Simulation summary

compound & space group & case & method & remark & result \\
\hline
InP & F-43m & ordered alloy with C substituting for 1 of 8 P atoms, In8P7C (F-43m), uncharged cell, stretched in the [111] direction with all other strains free to relax & r2SCAN meta-GGA & - & ε_trans (⊥ load, ⊥ [1-10]) at ε_axial = +15% -2.5 %; ε_trans (⊥ load, ⊥ [1-10]) at ε_axial = +16.2% -2.4 %; ε_trans (⊥ load, ⊥ [1-10]) at ε_axial = +17.5% -2.3 % \\
Si & Fd-3m & under [211] uniaxial tensile stress & r2SCAN meta-GGA & - & ε_trans (⊥ load, ⊥ [01-1]) at ε_axial = +15% -2.3 %; ε_trans (⊥ load, ⊥ [01-1]) at ε_axial = +17.5% -2.6 %; ε_trans (⊥ load, ⊥ [01-1]) at ε_axial = +20% -3.0 %; ε_trans (⊥ load, ⊥ [01-1]) at ε_axial = +22.5% -3.3 %; ε_trans (⊥ load, ⊥ [01-1]) at ε_axial = +25% -3.6 % \\
AlN & P63mc & ordered alloy with Sc substituting for 1 of 4 Al atoms, wurtzite-type, uncharged Al3ScN4 cell in space group P3m1 with full (0001) monolayers of Sc, [0001] tensile loading with all other stresses relaxed to zero & r2SCAN meta-GGA & - & ε_trans (⊥ load, ⊥ [2-1-10]) at ε_axial = +15% -2.0 %; ε_trans (⊥ load, ⊥ [2-1-10]) at ε_axial = +16.5% -2.0 %; ε_trans (⊥ load, ⊥ [2-1-10]) at ε_axial = +17.5% -2.0 %; ε_trans (⊥ load, ⊥ [2-1-10]) at ε_axial = +18.8% -1.9 %; ε_trans (⊥ load, ⊥ [2-1-10]) at ε_axial = +20% -1.6 % \\
GaN & P63mc & ordered alloy with In substituting for 1 of 2 Ga atoms, wurtzite-type, uncharged GaInN2 cell in space group P3m1 with full (0001) monolayers of In, [0001] tensile loading with all other stresses relaxed to zero & r2SCAN meta-GGA & - & ε_trans (⊥ load, ⊥ [2-1-10]) at ε_axial = +15% -2.0 %; ε_trans (⊥ load, ⊥ [2-1-10]) at ε_axial = +16.2% -1.9 %; ε_trans (⊥ load, ⊥ [2-1-10]) at ε_axial = +17.5% -1.8 % \\
GaAs & F-43m & ordered alloy with Be on 1 of 8 Ga sites, neutral Ga7BeAs8 cell of symmetry F-43m, in tension along [111], other stresses relaxed & r2SCAN meta-GGA & - & ε_trans (⊥ load, ⊥ [1-10]) at ε_axial = +13.1% -1.9 %; ε_trans (⊥ load, ⊥ [1-10]) at ε_axial = +13.7% -1.9 %; ε_trans (⊥ load, ⊥ [1-10]) at ε_axial = +15% -1.9 %; ε_trans (⊥ load, ⊥ [1-10]) at ε_axial = +17.5% -1.9 % \\
MoSi2 & I4/mmm & C11b structure, under a constant hydrostatic tension of 2 GPa, in tension along [001], other stresses relaxed, stress and strain counted from the hydrostatic state & r2SCAN meta-GGA & past the first instability in r2SCAN & ε_trans (⊥ load, ⊥ [100]) at ε_axial = +10% -1.5 %; ε_trans (⊥ load, ⊥ [100]) at ε_axial = +12.5% -1.8 %; ε_trans (⊥ load, ⊥ [100]) at ε_axial = +15% -2.1 %; ε_trans (⊥ load, ⊥ [100]) at ε_axial = +17.5% -2.4 %; ε_trans (⊥ load, ⊥ [100]) at ε_axial = +20% -2.6 %; ε_trans (⊥ load, ⊥ [100]) at ε_axial = +22.5% -2.7 % \\
Ge & Fd-3m & under [110] uniaxial compressive stress & r2SCAN meta-GGA & - & lateral strain normal to both the load axis and [001] at 0.8% axial compression 0.0 %; lateral strain normal to both the load axis and [001] at 2% axial compression 0.1 %; lateral strain normal to both the load axis and [001] at 4% axial compression 0.1 %; lateral strain normal to both the load axis and [001] at 6% axial compression 0.3 %; lateral strain normal to both the load axis and [001] at 8% axial compression 0.3 %; lateral strain normal to both the load axis and [001] at 10% axial compression 0.6 % \\
TaN & P-6m2 & WC-type structure, under a constant hydrostatic tension of 2 GPa, in tension along [0001], other stresses relaxed, stress and strain counted from the hydrostatic state & r2SCAN meta-GGA & - & ε_trans (⊥ load, ⊥ [2-1-10]) at ε_axial = +1% -0.2 %; ε_trans (⊥ load, ⊥ [2-1-10]) at ε_axial = +2.5% -0.4 %; ε_trans (⊥ load, ⊥ [2-1-10]) at ε_axial = +5% -0.7 %; ε_trans (⊥ load, ⊥ [2-1-10]) at ε_axial = +7.5% -1.0 %; ε_trans (⊥ load, ⊥ [2-1-10]) at ε_axial = +10% -1.2 %; ε_trans (⊥ load, ⊥ [2-1-10]) at ε_axial = +12.5% -1.4 % \\
CoSi2 & Fm-3m & fluorite phase, compressive loading parallel to [111], uniaxial stress condition & r2SCAN meta-GGA & - & lateral strain normal to both the load axis and [1-10] at 0.8% axial compression 0.2 %; lateral strain normal to both the load axis and [1-10] at 2% axial compression 0.6 %; lateral strain normal to both the load axis and [1-10] at 4% axial compression 1.1 %; lateral strain normal to both the load axis and [1-10] at 6% axial compression 1.7 % \\
Ta & Im-3m & stretched along [111] with all other stress components relaxed to a constant 8 GPa hydrostatic pressure, stress and strain in excess of their hydrostatic values & r2SCAN meta-GGA & - & [1-10] lateral strain at a longitudinal tensile strain of 12.5% -4.2 %; [1-10] lateral strain at a longitudinal tensile strain of 15% -4.8 %; [1-10] lateral strain at a longitudinal tensile strain of 17.5% -5.3 %; [1-10] lateral strain at a longitudinal tensile strain of 20% -5.8 % \\
TiN & Fm-3m & stretched along [111] with all other stress components relaxed to a constant 4 GPa hydrostatic pressure, stress and strain in excess of their hydrostatic values & r2SCAN meta-GGA & past the first instability in r2SCAN & [1-10] lateral strain at a longitudinal tensile strain of 32.5% -4.1 %; [1-10] lateral strain at a longitudinal tensile strain of 35% -4.2 %; [1-10] lateral strain at a longitudinal tensile strain of 37.5% -4.3 %; [1-10] lateral strain at a longitudinal tensile strain of 40% -4.4 %; [1-10] lateral strain at a longitudinal tensile strain of 42.5% -4.6 %; [1-10] lateral strain at a longitudinal tensile strain of 45% -4.8 % \\
WSi2 & I4/mmm & C11b, uniaxial tension along [100] superimposed on a constant 8 GPa hydrostatic pressure, remaining stresses relaxed, stress and strain zeroed at the hydrostatic state & r2SCAN meta-GGA & past the first instability in r2SCAN & [010] lateral strain at a longitudinal tensile strain of 15% -4.0 %; [010] lateral strain at a longitudinal tensile strain of 16.2% -4.7 %; [010] lateral strain at a longitudinal tensile strain of 17.5% -6.1 % \\
Mo & Im-3m & under [111] uniaxial tensile stress & r2SCAN meta-GGA & - & ε_trans (⊥ load, ⊥ [1-10]) at ε_axial = +1% -0.3 %; ε_trans (⊥ load, ⊥ [1-10]) at ε_axial = +2.5% -0.8 %; ε_trans (⊥ load, ⊥ [1-10]) at ε_axial = +5% -1.6 %; ε_trans (⊥ load, ⊥ [1-10]) at ε_axial = +7.5% -2.3 %; ε_trans (⊥ load, ⊥ [1-10]) at ε_axial = +10% -3.0 %; ε_trans (⊥ load, ⊥ [1-10]) at ε_axial = +12.5% -3.7 % \\
C & Fd-3m & under [110] uniaxial tensile stress & r2SCAN meta-GGA & - & [001] lateral strain at a longitudinal tensile strain of 1% -0.1 %; [001] lateral strain at a longitudinal tensile strain of 2.5% -0.3 %; [001] lateral strain at a longitudinal tensile strain of 5% -0.5 %; [001] lateral strain at a longitudinal tensile strain of 7.5% -0.7 %; [001] lateral strain at a longitudinal tensile strain of 10% -1.0 %; [001] lateral strain at a longitudinal tensile strain of 12.5% -1.2 % \\